CdO$_{6}$RuSr$_{2}$ in C2/m | BLYP+U | density of states within about 0.2 eV of the Fermi level: 0.510 states/eV per atom | spin polarisation near the Fermi level: 99.72 % | largest spin moment on one atom: 1.271 μB
Ni$_{2}$RhZr$_{3}$ in P4/mmm | AM05 | density of states within about 0.2 eV of the Fermi level: 1.107 states/eV per atom
AgAl$_{4}$Mg in C2/m | HSE06 | density of states within about 0.2 eV of the Fermi level: 0.286 states/eV per atom
BaHfSb$_{2}$ in R$\bar{3}$m | SCAN | density of states within about 0.2 eV of the Fermi level: 0.196 states/eV per atom | mean Fermi velocity: 5.757 10⁵ m/s
Co$_{3}$Cu in P4/mmm | vdW-DF | density of states within about 0.2 eV of the Fermi level: 1.099 states/eV per atom | mean Fermi velocity: 2.813 10⁵ m/s | spin polarisation near the Fermi level: -72.56 % | largest spin moment on one atom: 1.603 μB
Au$_{2}$BaMg in R$\bar{3}$m | r2SCAN | density of states within about 0.2 eV of the Fermi level: 0.483 states/eV per atom | mean Fermi velocity: 6.302 10⁵ m/s | Drude plasma energy (mean over directions): 4.882 eV | Drude plasma energy (in the basal plane): 5.464 eV | Drude plasma energy (along c): 3.435 eV | resistivity times mean free path, ρλ (mean over directions): 15.68 10⁻¹⁶ Ω m²
MgYCuZn in F-43m | optB88-vdW | density of states within about 0.2 eV of the Fermi level: 0.535 states/eV per atom | mean Fermi velocity: 5.241 10⁵ m/s
Al$_{3}$InLa in I4mm | PBEsol+D3(BJ) | density of states within about 0.2 eV of the Fermi level: 0.500 states/eV per atom
GaNi$_{2}$ in I4/mcm, under 8 GPa | HSE06 | density of states within about 0.2 eV of the Fermi level: 0.415 states/eV per atom
Al$_{5}$Ir in Pmmm, under biaxial strain of +2.4% in the (010) plane, other dimensions fixed | MGGAC | density of states within about 0.2 eV of the Fermi level: 0.343 states/eV per atom
Al$_{4}$AuSi in P4/mmm | SCAN+rVV10 | density of states within about 0.2 eV of the Fermi level: 0.239 states/eV per atom
AuNb$_{3}$ in P4/mmm | LDA | density of states within about 0.2 eV of the Fermi level: 0.900 states/eV per atom | mean Fermi velocity: 3.794 10⁵ m/s
AlBaCuZn in R3m | TM | density of states within about 0.2 eV of the Fermi level: 0.590 states/eV per atom | mean Fermi velocity: 4.524 10⁵ m/s
Ag$_{2}$AsS$_{3}$ in Imm2, under biaxial strain of -3% in the (100) plane | PBEsol (remark: doubtful: the average over energy may be far from the value at the Fermi level itself, and can even change the other way) | density of states within about 0.2 eV of the Fermi level: 0.566 states/eV per atom
InSb$_{2}$Sn in Cmmm | mBEEF | density of states within about 0.2 eV of the Fermi level: 0.577 states/eV per atom | mean Fermi velocity: 8.614 10⁵ m/s
Cu$_{4}$P$_{2}$Sr in R$\bar{3}$m | r2SCAN+SOC | density of states within about 0.2 eV of the Fermi level: 0.203 states/eV per atom